First-principles data

Task: estimate the r2SCAN+rVV10 result for RhTaO4 [I41md].
Answer: elastic shear modulus 90 GPa and E-modulus 241 GPa

Task: estimate the r2SCAN meta-GGA result for Zr2Nb3Si3 [P63/mcm].
Answer: max. atomic moment 0.22 μB, magnetisation μ0M 0.10 T, magnitude of the spin polarisation of the Fermi-level density of states 3 % and FM stabilisation energy against the most favourable competing order 6 meV per magnetic atom

Task: estimate the r2SCAN meta-GGA result for KIr2B2H [I4mm].
Answer: average volume per atom 14.9 Å³/atom

Q: What does r2SCAN meta-GGA give for the (100) face of MgPtAs [F-43m]?
A: The γ_surf is 1.12 J/m2.

Q: What does r2SCAN+rVV10 give for CsSrAl5Ge [P4/nmm]?
A: The total magnetic moment per atom is 0.00 Bohr magnetons per atom.

Q: What does DFT-LDA give for TiNb3S6 [P6322]?
A: The max. atomic moment is 0.62 μB, the magnetisation μ0M is 0.07 T, the magnitude of the spin polarisation of the Fermi-level density of states is 98 % and the FM stabilisation energy against the most favourable competing order is 12 meV per magnetic atom.

Task: estimate the r2SCAN meta-GGA result for the (10-11) face of Ti2ZnN MAX phase.
Answer: γ_surf 1.99 J/m2

Q: What does r2SCAN meta-GGA give for the (101) surface of Ba2Pt2SiP [P21]?
A: The γ_surf is 0.76 J/m2.

Q: What does r2SCAN meta-GGA give for ScMg3 [P-3m1]?
A: The heat of formation is 0.00 eV per atom.

Task: estimate the r2SCAN+D4 result for the (10-11) face of Ag2HfBr6 [R-3].
Answer: γ_surf 0.17 J/m2

Task: estimate the r2SCAN meta-GGA result for Ni2Sb2Te [P63mc].
Answer: crystal density 7.91 g/cm3, energy above the convex hull of competing phases 48 meV atom⁻¹, cohesive energy per atom 3.51 eV per atom and Fermi-level density of states 0.61 per eV per atom

Q: What does r2SCAN meta-GGA give for Mn2Co2NiSb2 [P-4m2]?
A: The heat of formation is -0.21 eV per atom.

Q: What does r2SCAN meta-GGA give for SrY4S5 [I4/mmm]?
A: The calculated band-gap energy is 0.00 eV.

Task: estimate the r2SCAN meta-GGA result for BaScSn [I4/mmm].
Answer: total magnetic moment per atom 0.00 Bohr magnetons per atom

Task: estimate the PBE-D3 result for CH4 adsorbed at the Ca site of MgO(001).
Answer: distance from the adsorption site 3.01 Å and vacuum level shift -0.22 eV

Q: What does r2SCAN meta-GGA give for Co4Zn3Ge3 [I4/mmm]?
A: The crystal density is 8.39 g/cm3, the energy above the convex hull of competing phases is 75 meV atom⁻¹, the cohesive energy per atom is 3.51 eV per atom and the Fermi-level density of states is 0.27 per eV per atom.